DFT results

## Nd2Co2Al (Immm)
r2SCAN meta-GGA results
average on-site plus induced spin moment μ_s per Co: 1.17 μB